- near-interfacial As vacancy in the Al2O3/GaAs(001) heterostructure (Ga-terminated substrate), interface 1 (Al2O3 on the upper cation-terminated (001) face of GaAs), 7.6 Å into GaAs, bonded to 4 Ga: HSE06 hybrid DFT (remark: one site in one model; this method missed its lab check; includes rebonding) mass-weighted displacement ΔQ between the charge states (+1/-1) 15.8 amu^½ Å
- aqueous-phase rupture of the Si–O linkage by H2O, facilitated by H3PO4, in gallium silicate modeled as the cluster Si(OH)3-OGa(OH)2(H2O), 3 additional explicit water molecules, 1 M etchant, associative mechanism: r2SCAN-D4/SMD//B3LYP-D4 (remark: this method missed its lab check; includes the metal's uptake of water; the metal may hold too few waters; forms with a further bridge, which can be much lower, were left out) Gibbs energy of the first transition state relative to the separated reactants (Si-O forms and 2 H transfers, 25 °C) 28.4 kJ/mol, Gibbs energy of the intermediate relative to the separated reactants (adduct, 25 °C) 9.6 kJ/mol, Gibbs energy of the second transition state relative to the separated reactants (Si-O breaks, 25 °C) 25.8 kJ/mol
- bond scission of adsorbed CH2CO that gives CH2C* and O* on rhodium (100): r2SCAN+rVV10//rev-vdW-DF2 (remark: not checked against measurements) reaction energy (each species adsorbed separately) 0.00 eV
- an adatom of Zn on free-standing monolayer 2H-WSe2: HSE06 hybrid DFT (remark: the carrier is lower when delocalised; such values missed their lab check) transition level above valence band (+1/0) -0.36 eV, transition level below conduction band (+1/0) 2.43 eV, transition level relative to the vacuum level (+1/0) -5.83 eV
- O2_ads → 2 O_ads on Ir(111) (preadsorbed acac, 3.1 nm⁻²), 1.61 nm² cell, acac: acetylacetonate: harmonic transition-state theory on optB88-vdW//rev-vdW-DF2 (remark: the same calculation in rev-vdW-DF2 missed its lab check on clean surfaces' barriers; the layer rearranges into a lower form than its reference; an adsorbed state may be short-lived; the layer has a lower arrangement that the search missed; counts from the reactant's rearranged layer; the search may have missed a lower arrangement of the layer) log10 of the forward rate constant in s⁻¹ (200 °C) 12.8, log10 of the forward rate constant in s⁻¹ (300 °C) 12.8, log10 of the forward rate constant in s⁻¹ (400 °C) 12.9
- N on O's site in amorphous InGaZnO4 (cooled at 270 K/ps), at an O site originally bonded to Ga at 1.87 Å, Ga at 1.92 Å, In at 2.18 Å, Zn at 2.22 Å, Fermi level at the conduction band minimum, against ½N2 and ½O2: r2SCAN meta-GGA (remark: a learned potential made the glass; not checked against measurements, and a related check on crystals missed; one site in one model; may include the glass's own relaxation) formation energy (charge +1) 5.06 eV
- cubic nickel disilicide [Fm-3m, #225], zinc diffusion by exchange with a vacancy, substitutional on the Si site, paired with V_Si: RPBE on r2SCAN geometries (remark: the same calculation in r2SCAN missed its lab check; an upper bound) activation energy of diffusion at a fixed vacancy concentration 1.40 eV
- β-carborundum, calcium substituting for silicon, charge state +1, 3 unpaired electrons: PBEsol (partly with r2SCAN force constants) + T-matrix (remark: not checked against measurements; the defect's scattering is probably a little low; a charged defect's resonance can depend on the cell's size; leaves out scattering by the defect's spin or reorientation; from a small supercell, whose images affect the defect strongly) lowest resonant phonon-scattering frequency (sharp or broad, from the scattering phase shifts) 3.6 THz